Computed values

We ran rev-vdW-DF2 on r²SCAN+rVV10 geometries on one Kr atom in BPSG (Si$_{28}$B$_6$P$_4$O$_{75}$ model, Si:B:P = 14:3:2) (at the diffusion bottleneck of one model cell, within a ring of 7 silicon, 1 boron and 8 oxygen atoms, centred 1.66 Å from the nearest atom of the undistorted glass, with a closest contact of 2.58 Å between Kr and B) (remark: not checked against measurements; the glass is a bond-switching model) and found that its percolation barrier for permeation through the glass, measured from the free gas is 2.34 eV and its energy barrier for diffusion along the easiest path through the glass (highest point minus lowest-energy site) is 2.60 eV.
We ran rev-vdW-DF2 on r²SCAN+rVV10 geometries on one Xe atom in organosilicate glass (SiCOH) with CH2 as a quarter of its bridges (modelled as Si32C16O48H32) (at one cell's bottleneck, in a ring of 10 Si, 3 C and 7 O atoms, centred 1.27 Å from the nearest atom of the undisturbed glass, closest contact Xe to H 2.57 Å) (remark: not checked against measurements; the glass is a bond-switching model) and found that its percolation barrier for permeation through the glass, measured from the free gas is 2.08 eV and its energy barrier for diffusion along the easiest path through the glass (highest point minus lowest-energy site) is 2.46 eV.
When one He atom in amorphous Si-O-C network in which 9% of the atoms are C and none are H (model stoichiometry Si$_{42}$C$_{10}$O$_{64}$) (at one supercell's bottleneck, ringed by 10 Si, 1 C and 9 O atoms and centred 2.34 Å from the nearest atom of the empty host, with a closest He–O contact of 2.38 Å) is calculated with r²SCAN on r²SCAN+rVV10 geometries (remark: not checked against measurements; the glass is a bond-switching model), the percolation barrier for permeation through the glass, measured from the free gas is 0.16 eV and the energy barrier for diffusion along the easiest path through the glass (highest point minus lowest-energy site) is 0.16 eV.
We ran r²SCAN+rVV10 on one H2 molecule in SiO$_2$ (amorphous, Si:OH = 6:1, model formula Si$_{36}$O$_{75}$H$_6$) (bottleneck of the migration path in one cell (ring of 9 Si, 9 O), centred 1.98 Å from the nearest unperturbed host atom, with a shortest contact of 2.04 Å between H and H) (remark: not checked against measurements; the glass is a bond-switching model) and found that its percolation barrier for permeation through the glass, measured from the free gas is 0.44 eV, its energy barrier for diffusion along the easiest path through the glass (highest point minus lowest-energy site) is 0.56 eV and its zero-point energy (ZPE) correction to the energy barrier for permeation is 0.13 eV.
When one CH4 molecule in amorphous organosilicate dielectric (SiCOH) averaging 0.33 methyl groups per silicon atom (simulated as Si$_{30}$C$_{10}$O$_{55}$H$_{30}$) (at the bottleneck in one periodic cell, closest contact 2.15 Å between H of the gas and H of the glass, opening centred 1.16 Å from the nearest atom of the undisturbed structure) is calculated with r²SCAN+rVV10 (remark: not checked against measurements; the glass is a bond-switching model), the percolation barrier for permeation through the glass, measured from the free gas is 0.66 eV, the energy barrier for diffusion along the easiest path through the glass (highest point minus lowest-energy site) is 0.95 eV and the zero-point energy (ZPE) correction to the energy barrier for permeation is 0.08 eV.
We ran PBE0-D3(BJ) on r²SCAN+rVV10 geometries on one HCl molecule in porous carbon-doped oxide (SiCOH) with a methyl-to-silicon ratio of 2:3 (Si$_{27}$C$_{18}$O$_{45}$H$_{54}$ supercell) (one amorphous cell, at the diffusion path's bottleneck, nearest atom 2.63 Å from its center in the gas-free matrix, minimum penetrant–matrix distance H–O 2.56 Å) (remark: not checked against measurements; the glass is a bond-switching model; a lower path may be missing) and found that its percolation barrier for permeation through the glass, measured from the free gas is -0.21 eV and its energy barrier for diffusion along the easiest path through the glass (highest point minus lowest-energy site) is 0.18 eV.
We ran r²SCAN on r²SCAN+rVV10 geometries on one triplet O2 molecule in amorphous SiCN:H with a hydrogen content of 39 at.% (simulation cell Si$_{36}$N$_{22}$C$_{28}$H$_{54}$) (one amorphous cell, at the diffusion path's bottleneck, nearest atom 2.02 Å from its center in the gas-free matrix, minimum penetrant–matrix distance O–H 2.09 Å) (remark: not checked against measurements; the glass is a bond-switching model; the search can miss sites where the gas takes an electron or reacts) and found that its percolation barrier for permeation through the glass, measured from the free gas is 0.44 eV and its energy barrier for diffusion along the easiest path through the glass (highest point minus lowest-energy site) is 0.42 eV.
We ran rev-vdW-DF2 on r²SCAN+rVV10 geometries on one NH3 molecule in H-containing amorphous SiOCN (11 at.% H, simulated as Si$_{40}$O$_{40}$N$_{18}$C$_{10}$H$_{14}$) (remark: not checked against measurements; the glass is a bond-switching model) and found that its median E$_a$ for permeation (highest transition state on the easiest route through the glass vs. the free gas, n = 5 cells) is 0.53 eV and its overall diffusion barrier along the optimal minimum-energy path (MEP) through the glass, referenced to the lowest-energy site (5-cell median) is 1.25 eV.
We ran rev-vdW-DF2 on r²SCAN+rVV10 geometries on one He atom in GeS$_2$ glass (one amorphous cell, at the diffusion path's bottleneck, nearest atom 2.71 Å from its center in the gas-free matrix, minimum penetrant–matrix distance He–S 2.75 Å) (remark: not checked against measurements; a learned potential made the glass) and found that its percolation barrier for permeation through the glass, measured from the free gas is 0.15 eV and its energy barrier for diffusion along the easiest path through the glass (highest point minus lowest-energy site) is 0.20 eV.
We ran r²SCAN+rVV10 on one H2 molecule in fluorine-doped silicate glass (SiOF) with 7 at% F (Si$_{36}$F$_8$O$_{68}$ supercell) (at the bottleneck of one simulation cell, within a ring of 8 Si and 8 O, centered 2.4 Å from the nearest atom of the unperturbed glass, shortest contact H···O 2.51 Å) (remark: not checked against measurements; the glass is a bond-switching model) and found that its percolation barrier for permeation through the glass, measured from the free gas is 0.11 eV, its energy barrier for diffusion along the easiest path through the glass (highest point minus lowest-energy site) is 0.23 eV and its zero-point energy (ZPE) correction to the energy barrier for permeation is 0.07 eV.
When one He atom in a-SiN:H with 20 at.% H (Si$_{44}$N$_{62}$H$_{26}$ model) is calculated with PBE0-D3(BJ) on r²SCAN+rVV10 geometries (remark: not checked against measurements; the glass is a bond-switching model), the median E$_a$ for permeation (highest transition state on the easiest route through the glass vs. the free gas, n = 5 cells) is 0.65 eV and the overall diffusion barrier along the optimal minimum-energy path (MEP) through the glass, referenced to the lowest-energy site (5-cell median) is 0.61 eV.
When one He atom in amorphous Al2O3 (at one cell's bottleneck, in a ring of 4 Al and 4 O atoms, centred 1.82 Å from the nearest atom of the undisturbed glass, closest contact He to O 1.96 Å) is calculated with r²SCAN+rVV10 (remark: not checked against measurements; a learned potential made the glass), the percolation barrier for permeation through the glass, measured from the free gas is 1.99 eV, the energy barrier for diffusion along the easiest path through the glass (highest point minus lowest-energy site) is 1.94 eV and the zero-point energy (ZPE) correction to the energy barrier for permeation is 0.10 eV.
We ran r²SCAN on r²SCAN+rVV10 geometries on one CO2 molecule in organosilicate glass (SiCOH) with one methyl group to each Si (modelled as Si22C22O33H66) (remark: not checked against measurements; the glass is a bond-switching model; in some cells a lower path may be missing, or one of the path's saddles is unconfirmed, so the barrier may be too low, or the gas only turns or shifts at the saddle) and found that its median E$_a$ for permeation (highest transition state on the easiest route through the glass vs. the free gas, n = 5 cells) is 0.31 eV and its overall diffusion barrier along the optimal minimum-energy path (MEP) through the glass, referenced to the lowest-energy site (5-cell median) is 0.42 eV.
When one triplet O2 molecule in phosphosilicate glass with one P to eight Si (modelled as Si32P4O74) is calculated with r²SCAN+rVV10 (remark: not checked against measurements; the glass is a bond-switching model; the search can miss sites where the gas takes an electron or reacts), the median E$_a$ for permeation (highest transition state on the easiest route through the glass vs. the free gas, n = 5 cells) is 0.54 eV, the zero-point-corrected permeation barrier (maximum along the most favorable pathway through the glass, referenced to the isolated gas-phase species, median of 5 simulation cells) is 0.59 eV, the overall diffusion barrier along the optimal minimum-energy path (MEP) through the glass, referenced to the lowest-energy site (5-cell median) is 0.83 eV and the ZPE-corrected diffusion barrier (highest point on the lowest-barrier path through the glass, relative to the most stable site, median of 5 cells) is 0.86 eV.
We ran rev-vdW-DF2 on r²SCAN+rVV10 geometries on one CH4 molecule in H-containing amorphous SiBCN (8 at.% H, simulated as Si$_{28}$B$_{24}$N$_{54}$C$_8$H$_{10}$) (at the diffusion bottleneck of one model cell, within a ring of 8 silicon, 3 boron and 11 nitrogen atoms, centred 1.61 Å from the nearest atom of the undistorted glass, with a closest contact of 1.89 Å between H and H) (remark: not checked against measurements; the glass is a bond-switching model; for the intact gas, which may also react with the glass) and found that its percolation barrier for permeation through the glass, measured from the free gas is 2.09 eV.
When one Kr atom in hydrogenated amorphous silicon carbide (SiC:H) with 42% H (modelled as Si40C44H60) (at one cell's bottleneck, centred 1.01 Å from the nearest atom of the undisturbed glass, closest contact Kr to H 2.29 Å) is calculated with rev-vdW-DF2 on r²SCAN+rVV10 geometries (remark: not checked against measurements; the glass is a bond-switching model), the percolation barrier for permeation through the glass, measured from the free gas is 3.15 eV and the energy barrier for diffusion along the easiest path through the glass (highest point minus lowest-energy site) is 2.90 eV.
When one Ne atom in SiO$_2$ in a low-density amorphous state (at the bottleneck of one simulation cell, within a ring of 8 Si and 8 O, centered 2.29 Å from the nearest atom of the unperturbed glass, shortest contact Ne···O 2.51 Å) is calculated with r²SCAN on r²SCAN+rVV10 geometries (remark: not checked against measurements; the glass is a bond-switching model), the percolation barrier for permeation through the glass, measured from the free gas is 0.22 eV and the energy barrier for diffusion along the easiest path through the glass (highest point minus lowest-energy site) is 0.27 eV.
When one H2O molecule in amorphous SiCN:H with a hydrogen content of 21 at.% (simulation cell Si$_{46}$N$_{32}$C$_{26}$H$_{28}$) (at the diffusion bottleneck of one model cell, within a ring of 9 silicon, 4 carbon and 5 nitrogen atoms, centred 1.42 Å from the nearest atom of the undistorted glass, with a closest contact of 1.71 Å between H and H) is calculated with r²SCAN on r²SCAN+rVV10 geometries (remark: not checked against measurements; the glass is a bond-switching model; for the intact gas, which may also react with the glass), the percolation barrier for permeation through the glass, measured from the free gas is 1.48 eV and the energy barrier for diffusion along the easiest path through the glass (highest point minus lowest-energy site) is 1.96 eV.
We ran rev-vdW-DF2 on r²SCAN+rVV10 geometries on one HF molecule in amorphous sp² network of BN (remark: not checked against measurements; the glass is a bond-switching model; for the intact gas, which may also react with the glass; may be too low, as a cell with no path isn't counted; in some cells the gas reacts beyond the saddle) and found that its median E$_a$ for permeation (highest transition state on the easiest route through the glass vs. the free gas, n = 2 cells) is 1.25 eV and its overall diffusion barrier along the optimal minimum-energy path (MEP) through the glass, referenced to the lowest-energy site (2-cell median) is 1.79 eV.
When one He atom in amorphous Si4O5N2 (at one cell's bottleneck, in a ring of 6 Si, 3 N and 3 O atoms, centred 2.04 Å from the nearest atom of the undisturbed glass, closest contact He to O 2.27 Å) is calculated with r²SCAN on r²SCAN+rVV10 geometries (remark: not checked against measurements; a learned potential made the glass), the percolation barrier for permeation through the glass, measured from the free gas is 0.38 eV and the energy barrier for diffusion along the easiest path through the glass (highest point minus lowest-energy site) is 0.38 eV.
We ran rev-vdW-DF2 on r²SCAN+rVV10 geometries on one triplet O2 molecule in amorphous HfSiO4 (at one cell's bottleneck, in a ring of 4 Hf, 2 Si and 6 O atoms, centred 1.99 Å from the nearest atom of the undisturbed glass, closest contact O to O 2.45 Å) (remark: not checked against measurements; a learned potential made the glass; the search can miss sites where the gas takes an electron or reacts) and found that its percolation barrier for permeation through the glass, measured from the free gas is 1.07 eV and its energy barrier for diffusion along the easiest path through the glass (highest point minus lowest-energy site) is 1.38 eV.
We ran rev-vdW-DF2 on r²SCAN+rVV10 geometries on one Ne atom in ZrO$_2$ glass (at the bottleneck of one simulation cell, within a ring of 4 Zr and 4 O, centered 0.75 Å from the nearest atom of the unperturbed glass, shortest contact Ne···O 2.28 Å) (remark: not checked against measurements; a learned potential made the glass; bonds of the glass change) and found that its percolation barrier for permeation through the glass, measured from the free gas is 2.95 eV and its energy barrier for diffusion along the easiest path through the glass (highest point minus lowest-energy site) is 2.43 eV.
We ran r²SCAN on r²SCAN+rVV10 geometries on one Ar atom in amorphous SiOₓ with x = 1.75 (modelled as Si40O70) (remark: not checked against measurements; the glass is a bond-switching model) and found that its median E$_a$ for permeation (highest transition state on the easiest route through the glass vs. the free gas, n = 5 cells) is 1.39 eV and its overall diffusion barrier along the optimal minimum-energy path (MEP) through the glass, referenced to the lowest-energy site (5-cell median) is 1.48 eV.
We ran r²SCAN on r²SCAN+rVV10 geometries on one H2 molecule in amorphous Ga2O3 (remark: not checked against measurements; a learned potential made the glass; for the intact gas, which may also react with the glass) and found that its median E$_a$ for permeation (highest transition state on the easiest route through the glass vs. the free gas, n = 5 cells) is 1.90 eV.
We ran PBE0-D3(BJ) on r²SCAN+rVV10 geometries on one N2 molecule in hydrogenated amorphous carbon (a-C:H) with 36% H (modelled as C96H54) (at one cell's bottleneck, in a ring of 21 C atoms, centred 1.34 Å from the nearest atom of the undisturbed glass, closest contact N to H 2.03 Å) (remark: not checked against measurements; the glass is a bond-switching model; for the intact gas, which may also react with the glass) and found that its percolation barrier for permeation through the glass, measured from the free gas is 1.36 eV and its energy barrier for diffusion along the easiest path through the glass (highest point minus lowest-energy site) is 1.68 eV.
When one N2 molecule in HfO$_2$ glass (one amorphous cell, at the diffusion path's bottleneck, nearest atom 1.35 Å from its center in the gas-free matrix, minimum penetrant–matrix distance N–O 2.12 Å) is calculated with rev-vdW-DF2 on r²SCAN+rVV10 geometries (remark: not checked against measurements; a learned potential made the glass; bonds of the glass change; for the intact gas, which may also react with the glass; the gas reacts beyond the saddle; a lower path may be missing), the percolation barrier for permeation through the glass, measured from the free gas is 6.23 eV and the energy barrier for diffusion along the easiest path through the glass (highest point minus lowest-energy site) is 4.45 eV.
When one N2 molecule in Al$_2$SiO$_5$ glass is calculated with rev-vdW-DF2 on r²SCAN+rVV10 geometries (remark: not checked against measurements; a learned potential made the glass; in some cells a lower path may be missing, or the top is approximate, as no saddle converged), the median E$_a$ for permeation (highest transition state on the easiest route through the glass vs. the free gas, n = 5 cells) is 3.10 eV.
When one H2O molecule in Ta$_2$O$_5$ glass (at the bottleneck of one simulation cell, within a ring of 6 Ta and 6 O, centered 2.34 Å from the nearest atom of the unperturbed glass, shortest contact H···O 1.69 Å) is calculated with r²SCAN+rVV10 (remark: not checked against measurements; a learned potential made the glass; for the intact gas, which may also react with the glass), the percolation barrier for permeation through the glass, measured from the free gas is -0.12 eV, the energy barrier for diffusion along the easiest path through the glass (highest point minus lowest-energy site) is 1.21 eV and the zero-point energy (ZPE) correction to the energy barrier for permeation is 0.11 eV.